Simulation summary

* CoPt2Ni (Pmm2), (110) surface, 4.3 Å film: EAM (force field) specific surface energy 2.37 J m-2
* TiNbMnRu (P4mm), (110) surface, 15.0 Å film: DFT-PBEsol work function φ 4.57 eV